First-principles data

- Ca2NiZn7 (C222), Au substituting for Zn (site 2 of 5), 1 in 21: HISS (remark: doubtful) density of states within about 0.4 eV of the Fermi level 0.330 states/eV per atom
- orthorhombic Y₂Co₂Zn (100) (Immm), 8.1 Å thick layer: HISS calculated band gap 0.0 eV
- monoclinic SrTcO₃ (100) (C2/m), 12.2 Å thick layer: HISS (remark: doubtful: it includes the strain energy of another functional's geometry) surface energy 0.5 J/m2
- tetragonal Ba₂O (100) (P4/nmm), 10.1 Å thick layer: MS-PBEl (remark: doubtful) density of states within about 0.2 eV of the Fermi level 0.796 states/eV per atom
- orthorhombic SrBiAs (Cmcm), neutral strontium-site vacancy (VSr), 30-atom supercell, elemental reference states: DFT (LDA) (remark: doubtful: it includes the strain energy of another functional's geometry) defect formation energy 3.8 eV
- perovskite lanthanum scandium oxide, oxygen-site sulfur (SO) (4-fold site), 1/24 substitution: SevenNet-0+D3(BJ) (machine-learned potential) substitution energy 3.5 eV
- tetragonal Sc₅PdGa₄ (P4/mmm): DFT-PBEsol volume 18 Å³/atom
- Pd2Te3Se (P21), neutral Te interstitial, 24-atom cell, from the pure elements: rVV10 (remark: doubtful) defect formation energy 2.3 eV
- monoclinic AsSe₂ (C2/m), nanosheet, number of layers: 3: HSE06+D3 calculated band gap 1.3 eV
- orthorhombic zinc metatitanate (Cmc2₁): r2SCAN+rVV10 hole mass (harmonic mean over directions) 1.834 m_e
- hexagonal BaSrRu₂O₆ (P6₃/mmc): DFT (LDA) density of states within about 0.4 eV of the Fermi level 0.609 states/eV per atom
- triclinic Sn₄GeSSe₉ (P1), neutral sulfur self-interstitial (Sᵢ), 30-atom supercell, elemental reference states: rVV10 defect formation energy 0.7 eV